Simulation summary

formula & system & method & remark & C_Q(⁷¹Ga) [MHz] & η$_Q$ \\
\hline
amorphous In-Ga-O with In:Ga = 1:5 & Ga atom (bonded to 4 O; 2.42 Å from the defect) at interstitial H (charge +1; as a hydroxyl; nearest metals Ga at 2.4 Å, Ga at 2.5 Å, Ga at 2.6 Å, In at 2.8 Å and Ga at 2.8 Å) & r²SCAN & such values missed their lab check; a learned potential made the glass & 17.7 & 0.43 \\